DFT results

[r²SCAN] an O vacancy with 2 N in place of 2 O beside it near the interface of amorphous Al2O3 on amorphous InGaZnO4, 0.6 Å into the amorphous Al2O3 from interface 1 (remark: one site in one model; shallow levels aren't counted; a nearby site is lower; a lower state of another sort isn't counted; the defect moves or rebonds away from this site; includes a wider rearrangement of the stack): equilibrium charge state for EF = E_VBM of a-InGaZnO4 = 4 e, equilibrium charge state at EF = EC in a-InGaZnO4 = 0.00 e